DFT results

Task: estimate the SG4 result for Pd3PtAu2Zn2 (I4mm) (remark: doubtful: it includes the strain energy of another functional's geometry).
Answer: mixing energy relative to Pd2AuZn and Pt2AuZn in the P4/mmm structure -1.981 meV atom⁻¹